{"formula": "BaSrBi2O6", "sg": "Cm", "xc": "DFT-PBEsol", "remark": "doubtful: the cell and its end members may not have kept one structure", "energy of mixing from BaBiO3 and SrBiO3 in the C2/m structure [meV/atom]": 3.594}